First-principles data

amorphous In-Ga-Zn-O (In:Ga:Zn = 2:1:3), Ga atom (bonded to 4 O; to 5 O without the defect; 3.84 Å from the defect) at an O vacancy (charge +2; the missing O was bonded to 3 In and 1 Zn; nearest metals In at 2.1 Å, In at 2.4 Å, In at 2.7 Å, Zn at 2.8 Å and Zn at 3.4 Å) / HSE06 on r2SCAN geometries (remark: such values missed their lab check; a learned potential made the glass; includes a lasting rearrangement of the glass) / gallium-71 quadrupolar coupling C_Q 24.4 MHz
gaseous WO2(NH2), name: amidodioxotungsten / binary-encounter-Bethe (BEB) theory on G0W0 levels//ωB97X-D3(BJ) (remark: not checked against measurements) / 10 eV total electron ionisation (EI) cross-section 0.0587 Å² / 12 eV total electron ionisation (EI) cross-section 0.313 Å² / 15 eV total electron ionisation (EI) cross-section 1.47 Å² / 20 eV total electron ionisation (EI) cross-section 3.72 Å² / 30 eV total electron ionisation (EI) cross-section 6.87 Å² / 50 eV total electron ionisation (EI) cross-section 9.67 Å²